First-principles data

1. MoNi2 (space group Cmcm), (001) surface, 8.3 Å film: r2SCAN surface energy 2.44 J/m²